Computed values

With DFT (r2SCAN), we obtain for the Sb<sub>Pb</sub> defect (site 4 of 5) in Pb<sub>5</sub>SnSSe<sub>5</sub> (space group #1) (1 in 15) a length of lattice vector a of 4.312 Å, a lattice constant b of 8.710 Å, a c-axis length of 9.696 Å, a mean distance between the dopant and its 6 nearest neighbours of 3.001 Å and a change in cell volume per atom of -0.632 %.
With DFT (r2SCAN), we obtain for the hafnium telluride HfTe (space group #187) a length of lattice vector a of 3.751 Å and a c-axis length of 3.848 Å.
Calculations on CdC<sub>2</sub>O<sub>4</sub> (space group #14) with hybrid DFT (HSE06) yield a length of lattice vector a of 5.923 Å, a lattice constant b of 5.403 Å and a c-axis length of 6.490 Å.
With DFT (r2SCAN), we obtain for Pb substituting for Cu in stannite Cu2ZnSiTe4 (space group I-42m) (1 in 8) a length of lattice vector a of 6.079 Å, a c-axis length of 12.11 Å, a mean distance between the dopant and its 4 nearest neighbours of 3.025 Å and a change in cell volume per atom of 5.199 %.